DFT results

Formula	Functional	Remark	Result
the gas-phase reaction Hf(NMe2)(OMe)3 → Hf(OMe)3 + NMe2	a collision-limit estimate on PBE0-D3(BJ)	not checked against measurements	maximum possible log10 k∞ at 200 °C, k∞ in s⁻¹ -18.9; maximum possible log10 k∞ at 300 °C, k∞ in s⁻¹ -12.0; maximum possible log10 k∞ at 400 °C, k∞ in s⁻¹ -7.1
gas-phase reaction [WI5]2 → 2 WI5	a collision-limit estimate on r2SCAN-D4//PBE0-D3(BJ)	not checked against measurements; a ground state's spin is unsure; at the collision or kT/h limit	maximum possible log10 k∞ at 200 °C, k∞ in s⁻¹ 13.0
gas-phase reaction Hf(SiMe3)4 → Hf(SiMe3)3 + SiMe3	a collision-limit estimate on PBE0-D3(BJ)	not checked against measurements	maximum possible log10 k∞ at 200 °C, k∞ in s⁻¹ -8.0; maximum possible log10 k∞ at 300 °C, k∞ in s⁻¹ -3.1; maximum possible log10 k∞ at 400 °C, k∞ in s⁻¹ 0.4
gas-phase reaction WF2(OH)4 → WF2(OH)3 + OH	a collision-limit estimate on ωB97M-V//PBE0-D3(BJ)	not checked against measurements	maximum possible log10 k∞ at 200 °C, k∞ in s⁻¹ -19.3; maximum possible log10 k∞ at 300 °C, k∞ in s⁻¹ -12.8; maximum possible log10 k∞ at 400 °C, k∞ in s⁻¹ -8.2